First-principles data

- Tl3TaO4 in P63/m, No. 176: r2SCAN+rVV10 volume 23.3 Å³/atom
- Mg2Ir5BeB2 in P4/mbm: r2SCAN reflectance at 58.4 nm by TDDFT 24.1 %, reflectance at 30.4 nm by TDDFT 1.64 %, depth of absorption at 58.4 nm by TDDFT 6.2 nm, depth of absorption at 30.4 nm by TDDFT 14.6 nm
- Pr3Mg2Au3Pb in Amm2: PBEsol, at 300 K with vibrations volume at 300 K with vibrations by PBEsol 24.58 Å³ per atom
- ZrRe2 in P63/mmc: anisotropic Eliashberg theory in PBEsol superconducting temperature by anisotropic Eliashberg theory 7.9 K; vs experiment: superconducting temperature = 6.8 K (Laves)
- LiSbO3 in R3c, No. 161: r2SCAN, averaged at 300 K mean hole mass 2.86 mₑ
- LuSBr in Pmmn, No. 59: r2SCAN+rVV10 calculated Kane energy of the transition across the least direct gap 0.00 eV
- Mg2CdSb2 in P3m1, No. 156: r2SCAN energy of formation -0.35 eV/atom
- Ho3TaO7 in C2221: r2SCAN (remark: without LO-TO splitting) top optical phonon 898 cm-1
- Ti(SeO3)2 in P21: PBEsol energy of formation -1.58 eV/atom
- Ta2O5 in C2/c: r2SCAN density 7.59 g/cm³, energy above competing phases -109 meV/atom, cohesive energy 7.39 eV/atom; vs experiment: Ta2O5 (phase not stated): cohesive energy = 7.16 eV per atom (atomization enthalpy at 298 K, from measured heats, thermochemical cycle); Ta2O5 (tantite): density = 8.45 g/cm³ (calculated from X-ray cell)
- ThRu3C(100) surface in Pm-3m, No. 221: r2SCAN surface energy 2.16 J/m2
- 1T-TiS2: vdW-DF3-opt2 net moment 0.00 μB/atom
- SrBe2Br6 in C2/m, No. 12: HSE06 calculated band gap 5.17 eV
- K4Ge(P2S6)2 in C2/c: HSE06 calculated band gap 3.16 eV; vs experiment: K4Ge(P2S6)2 (monoclinic): band gap = 3.0 eV (single crystal)
- Ca3Hg4Po in P-3m1: r2SCAN density 8.22 g/cm³, energy above competing phases 49 meV/atom, cohesive energy 2.04 eV/atom, states at Fermi level 0.30 per eV per atom
- Zr8Ti2Sb7 in P312: r2SCAN, from the Fermi surface mean plasma frequency 2.03 eV
- SrGaN in P4/nmm, No. 129: anisotropic Eliashberg theory in PBEsol superconducting temperature by anisotropic Eliashberg theory 0.0 K
- GaHf2SbTe2 in P-4m2: PBEsol phonon-limited resistivity at 300 K 38.5 μΩ cm
- NbSeBr in C2/m, No. 12: r2SCAN+D4 mean electron mass 1.24 m_e
- anti-K2NiF4-type Sr4P2O: r2SCAN+rVV10 static permittivity 32.1
- K2Sn2BiAs in Pmc21: HSE06 calculated least direct gap 0.55 eV, density 4.71 g/cm³
- hexagonal Li3Sb in P63/mmc, No. 194: HSE06 calculated band gap 0.00 eV; vs experiment: band gap = 1.0 eV (α, Na3As type, thermal gap, approximate)
- Cr2SeCl2 in P-3m1, No. 164: r2SCAN+rVV10 energy of formation -1.14 eV/atom
- Ca3Tb2Si3O12 in Ia-3d: r2SCAN (remark: without LO-TO splitting) top optical phonon 977 cm-1
- YMnH8 in Fm-3m: PBEsol net moment 0.02 μB/atom
- β-PtO2, temperature: 300: Boltzmann equation in PET-MAD, on a structure that the potential relaxed and DFT didn't share of the lattice thermal conductivity that is tunnelling between modes at 300 K by the Boltzmann equation in a learned potential 0.0 %, share of the heat-carrying phonons' scattering that is by four-phonon collisions at 300 K by the Boltzmann equation in a learned potential 4 %, free path beyond which half of the heat is carried at 300 K by the Boltzmann equation in a learned potential 71.9 nm
- YAlGeO5 in Pbam: r2SCAN volume 10.6 Å³/atom
- KBe2(BO3)F2 in R-3c: r2SCAN+rVV10 energy of formation -3.07 eV/atom
- Na2AgBiBr6 in R3, No. 146: r2SCAN+rVV10 density 4.69 g/cm³, energy above competing phases 11 meV/atom, cohesive energy 2.81 eV/atom
- imiterite (Ag2HgS2) in P21/c, No. 14, temperature: 300: Boltzmann equation in r2SCAN mean lattice thermal conductivity in r2SCAN at 300 K 0.50 W/(m K), lattice thermal conductivity in its worst direction at 300 K by the Boltzmann equation in r2SCAN 0.45 W/(m K), ratio of the best direction's lattice thermal conductivity to the worst's at 300 K by the Boltzmann equation in r2SCAN 1.18, mean width of the phonons, as a share of their frequency, at 300 K by the Boltzmann equation in r2SCAN 7.7 %, share of the lattice thermal conductivity that is tunnelling between modes at 300 K by the Boltzmann equation in r2SCAN 29 %
- SrAgO2 in P4/mmm, No. 123: r2SCAN+rVV10 energy of formation -1.72 eV/atom
- RbPS2Cl2 in C2/c, No. 15: r2SCAN+rVV10 volume 28.3 Å³/atom